r²SCAN predicts that Se substituting for As (next to 3 Ga and 1 In) in In3Ga4P5As2 [Cm] (1 in 4) (remark: doubtful) has a substitution energy of 0.6 eV.